Calculated properties

According to DFT-PBEsol, Mg$_{2}$O$_{4}$SnZn (C2/m) (remark: doubtful: it relaxed to a cell whose proportions differ from the given one's by over 8%) has a hole mass (harmonic mean over directions) of 1.351 m_e, a shear modulus (Hill average) of 50.38 GPa, a Young's modulus (Hill average) of 134.2 GPa, a median energy of the optical transitions of 4.814 eV and a Poisson's ratio (Hill average) of 0.332.